Computed values

C8H8NO9Pr (P-1) by r2SCAN+rVV10 → field gradient Vzz (N) -3.47 ×10²¹ V/m², field gradient's asymmetry (N) 0.71, quadrupole coupling size (N) 1.71 MHz, highest NQR line (N) 1.59 MHz
CsAgHgTe2 (C2/m) by r2SCAN+rVV10 → field gradient Vzz (Cs) 4.52 ×10²¹ V/m², field gradient's asymmetry (Cs) 0.83, quadrupole coupling size (Cs) 0.375 MHz, highest NQR line (Cs) 0.074 MHz, field gradient Vzz (Ag) 10.9 ×10²¹ V/m², field gradient's asymmetry (Ag) 0.06